1. ordered Mg0.2Cd0.8Te in R3m, no. 160, ε_[1-100] = +1.5%, uniaxial: PBEsol lowest zone-center optical phonon frequency (negative if imaginary) 20.24 cm-1
2. RuCu in Pmma, no. 51: HSE12 lowest zone-center optical phonon frequency (negative if imaginary) 100.9 cm-1